{"compound": "Ti substituting for Al at the Σ3 (111)[1-10] symmetric tilt grain boundary in CsCl-type IrAl", "system": "one solute atom per 0.62 nm²", "method": "r²SCAN", "remark": "not checked against measurements", "energy change on moving the solute from a substitutional site in bulk IrAl to the most stable segregation site [eV]": -0.95}
{"compound": "Cl substituting for Ir at the coincidence interface of IrAl(110) with Ta-terminated WC-type TaN(0001)", "system": "substituting on the most open Ir site, one solute atom per 1.14 nm², matched at 9:16 surface cells, rotated by 5.9°, TaN strained by -0.4% and -4.2%", "method": "r²SCAN", "remark": "not checked against measurements; an idealized interface, with no sites tried inside the TaN", "energy of the segregated solute minus that of the solute on a substitutional site in bulk IrAl [eV]": -1.59}
{"compound": "P substituting for Al at the metastable form of the coincidence interface of IrAl(110) with O-terminated α-quartz SiO2(0001)", "system": "substituting for Al on the interface plane, one solute atom per 1.27 nm², matched at 10:6 surface cells, rotated by 0°, SiO2 strained by 1.4% and -0.6%", "method": "r²SCAN", "remark": "not checked against measurements; an idealized interface, with no sites tried inside the SiO2; the partner has distorted; the clean interface may be only metastable; the host has moments that may be an artifact", "energy of the segregated solute minus that of the solute on a substitutional site in bulk IrAl [eV]": -2.27}